DFT results

PBE predicts that CsRbBa2Cl6 [P4/mmm] (remark: doubtful) has a hole mass (harmonic mean over directions) of 3.186 m_e.